Calculations on Pd2TeSe3 (Pc) (-1.5% biaxial strain in the (001) plane) with optB88-vdW yield a calculated energy band gap of 0.00 eV. Calculations on cubic SrZrO3 (Pm-3m) with LAK yield a calculated energy band gap of 3.98 eV. Calculations on GaY5N6 (P-6m2) with PW91 yield a calculated energy band gap of 1.01 eV. With PBE+D3(BJ), we obtain for S2Se6SiSn3 (No. 164) a calculated energy band gap of 0.31 eV. With LAK, we obtain for Bi2GeS2Te2 (No. 8) (at p = 4 GPa) a calculated energy band gap of 0.32 eV. With PBE0@PBE, we obtain for Al2LaLuO6 (No. 164) a calculated energy band gap of 5.97 eV. With PBE+D3, we obtain for rubidium iodide (RbI) (No. 194) (at p = 1 GPa) a calculated energy band gap of 3.81 eV. In experiments on RbI (rocksalt, Fm-3m) at ambient pressure, the band gap is 6.1 eV. Calculations on BInNSb (No. 156) with HSE06 yield a calculated energy band gap of 0.00 eV. With GFN1-xTB (tight binding), we obtain for B3N2P (Cm) (+2.4% uniaxial strain along [010]) a calculated energy band gap of 2.51 eV. Calculations on As3SbTa5 (No. 8) (-1% isotropic strain within the (001) plane) with r2SCAN yield a calculated energy band gap of 0.00 eV. With HSE06, we obtain for SrPbTiSnO6 (P4mm) (on the lattice of BaSrTiSnO6) a calculated energy band gap of 3.22 eV. Calculations on Mo2Se7TeW2 (No. 6) (-1.5% isotropic strain within the (100) plane) with HSE06@PBE yield a calculated energy band gap of 1.39 eV.